Ta at the symmetric [1-100] tilt grain boundary with (11-23) boundary plane in hcp Ru, Ru-site substitution, d = 2.0 Å from the GB plane, GB area per solute 0.83 nm²; DFT (r2SCAN) (remark: this method missed its lab check); E_seg vs. substitutional solute in bulk Ru (E_seg < 0: segregation favored): -0.10 eV